compound; symmetry; system; theory; WF [eV]
C3Nb2Ta; P-3m1, trigonal; (10-10) slab, 8.2 Å thick; PBEsol; 4.13
NbAsP; -; (100) film, about 8 Å thick (on the ordered crystal's own axes), with Ge for the outermost As; LDA; 4.07
Co2HgTi; Fm-3m, cubic; (110) slab, 4.3 Å thick; LDA; 4.69
Sn2W; P6222, hexagonal; (0001) slab, 12.5 Å thick; WC; 4.28
zinc-blende cobalt mononitride; -; (110) slab, 7.5 Å thick; PBE; 5.14
C3Hf2Zr; P-3m1, trigonal; (10-10) slab, 5.7 Å thick; PBEsol; 4.11
NaCl-type scandium monosulfide; -; (001) slab, 7.7 Å thick; PBE; 2.84
CdPbSc4; P-6m2, hexagonal; (11-20) slab, 10.0 Å thick; PBE; 3.09
iron; -; (111)-oriented film, t ≈ 7 Å, outermost Fe atoms replaced with Ru; PBEsol; 4.25
AlCuNiRh; Pmm2, orthorhombic; (110) slab, 6.4 Å thick; r2SCAN; 4.88
C6MoTa5; C2/m, monoclinic; (100) slab, 9.4 Å thick; PBEsol; 4.31
ZrTiSi4; Amm2; (010) surface, 3.6 Å film; LDA; 4.54